Calculated properties

1. InGaAs2, recoiling As atom, CuAu-ordered zinc blende structure, bonded to 2 Ga and 2 In, 144-atom cell at 0 K, kicked along [-1 0.89 0.53], 12° from pointing at a bonded neighbour, on a line that passes 0.5 Å from the Ga atom 2.4 Å ahead, one trajectory after a recoil of 10.9 eV: r2SCAN molecular dynamics displacement of the primary knock-on atom from its lattice site at 60.41 fs 1.06 Å, displacement of the primary knock-on atom from its lattice site at 92.69 fs 1.06 Å, displacement of the primary knock-on atom from its lattice site at 140.48 fs 0.76 Å, displacement of the primary knock-on atom from its lattice site at 199.79 fs 0.65 Å, displacement of the primary knock-on atom from its lattice site at 304.79 fs 0.17 Å, displacement of the primary knock-on atom from its lattice site at 454.79 fs 0.60 Å
2. InGaZnO4 (IGZO), recoiling O atom, layered, Ga/Zn-ordered structure, axes b < a < c, bonded to 3 In and 1 Zn, 182-atom cell at 0 K, kicked about 3° off [100], 60° from pointing at a bonded neighbour, on a line that passes 0.9 Å from the In atom 3.9 Å ahead, one trajectory after a recoil of 14.3 eV: r2SCAN molecular dynamics displacement of the primary knock-on atom from its lattice site at 311.75 fs 3.81 Å
3. Sb2Te3, recoiling Te atom, tetradymite structure, bonded to 3 Sb, 140-atom cell at 0 K, at r2SCAN+rVV10's lattice, kicked about 3° off [000-1], 121° from pointing at a bonded neighbour, on a line that passes 2.2 Å from the Sb atom 4.8 Å ahead, one trajectory after a recoil of 10.9 eV: r2SCAN molecular dynamics displacement of the primary knock-on atom from its lattice site at 7.97 fs 0.32 Å, displacement of the primary knock-on atom from its lattice site at 10.77 fs 0.43 Å, displacement of the primary knock-on atom from its lattice site at 16.43 fs 0.66 Å, displacement of the primary knock-on atom from its lattice site at 25.15 fs 0.99 Å, displacement of the primary knock-on atom from its lattice site at 37.32 fs 1.44 Å, displacement of the primary knock-on atom from its lattice site at 54.02 fs 2.00 Å
4. GaP (gallium phosphide) [No. 216], recoiling P atom, bonded to 4 Ga, 144-atom cell at 0 K, kicked about 3° off [-1-1-1], 3° from pointing at a bonded neighbour, on a line that passes 0.1 Å from the Ga atom 2.4 Å ahead, one trajectory after a recoil of 14.3 eV: r2SCAN molecular dynamics (remark: the pseudopotentials are a few % off in the closest collision) displacement of the primary knock-on atom from its lattice site at 39.36 fs 0.32 Å, displacement of the primary knock-on atom from its lattice site at 59.81 fs 1.12 Å, displacement of the primary knock-on atom from its lattice site at 89.65 fs 1.91 Å, displacement of the primary knock-on atom from its lattice site at 131.03 fs 1.01 Å, displacement of the primary knock-on atom from its lattice site at 193.48 fs 1.09 Å, displacement of the primary knock-on atom from its lattice site at 293.54 fs 0.82 Å
5. MoS2 (molybdenum disulfide), recoiling S atom, 2H polytype, bonded to 3 Mo, 150-atom cell at 0 K, at r2SCAN+rVV10's lattice, kicked along [-1 0.04 0.96 0.42], 4° from pointing at a bonded neighbour, on a line that passes 0.2 Å from the Mo atom 2.4 Å ahead, one trajectory after a recoil of 24.8 eV: r2SCAN molecular dynamics displacement of the primary knock-on atom from its lattice site at 3.71 fs 0.45 Å, displacement of the primary knock-on atom from its lattice site at 5.69 fs 0.67 Å, displacement of the primary knock-on atom from its lattice site at 7.98 fs 0.88 Å, displacement of the primary knock-on atom from its lattice site at 12.42 fs 1.01 Å, displacement of the primary knock-on atom from its lattice site at 18.01 fs 0.74 Å, displacement of the primary knock-on atom from its lattice site at 26.3 fs 0.27 Å
6. Si2N2O (disilicon dinitride oxide), recoiling Si atom, sinoite structure, axes c < b < a, bonded to 3 N and 1 O, 200-atom cell at 0 K, kicked along [0.4 -1 0.14], 32° from pointing at a bonded neighbour, on a line that passes 0.5 Å from the Si atom 3.0 Å ahead, one trajectory after a recoil of 56.3 eV: r2SCAN molecular dynamics displacement of the primary knock-on atom from its lattice site at 3.44 fs 0.65 Å, displacement of the primary knock-on atom from its lattice site at 5.24 fs 0.95 Å, displacement of the primary knock-on atom from its lattice site at 7.24 fs 1.23 Å, displacement of the primary knock-on atom from its lattice site at 11.14 fs 1.70 Å, displacement of the primary knock-on atom from its lattice site at 17.09 fs 2.11 Å, displacement of the primary knock-on atom from its lattice site at 24.18 fs 2.19 Å
7. GaSb (gallium antimonide) [No. 216], recoiling Ga atom, bonded to 4 Sb, 144-atom cell at 0 K, kicked about 3° off [111], 3° from pointing at a bonded neighbour, on a line that passes 0.1 Å from the Sb atom 2.6 Å ahead, one trajectory after a recoil of 14.3 eV: r2SCAN molecular dynamics (remark: the pseudopotentials are a few % off in the closest collision) displacement of the primary knock-on atom from its lattice site at 58.69 fs 0.45 Å, displacement of the primary knock-on atom from its lattice site at 86.17 fs 0.36 Å, displacement of the primary knock-on atom from its lattice site at 134.44 fs 1.19 Å, displacement of the primary knock-on atom from its lattice site at 193.45 fs 2.18 Å, displacement of the primary knock-on atom from its lattice site at 290.95 fs 2.34 Å, displacement of the primary knock-on atom from its lattice site at 434.54 fs 0.14 Å
8. AlF3, recoiling F atom, α-AlF3 structure, bonded to 2 Al, 176-atom cell at 0 K, kicked along [0.7 0.3 -1 0.95], 28° from pointing at a bonded neighbour, on a line that passes 0.8 Å from the F atom 5.0 Å ahead, one trajectory after a recoil of 42.8 eV: r2SCAN molecular dynamics displacement of the primary knock-on atom from its lattice site at 2.7 fs 0.55 Å, displacement of the primary knock-on atom from its lattice site at 4.35 fs 0.86 Å, displacement of the primary knock-on atom from its lattice site at 6.13 fs 1.12 Å, displacement of the primary knock-on atom from its lattice site at 9.05 fs 1.44 Å, displacement of the primary knock-on atom from its lattice site at 13.76 fs 1.71 Å, displacement of the primary knock-on atom from its lattice site at 20.8 fs 2.00 Å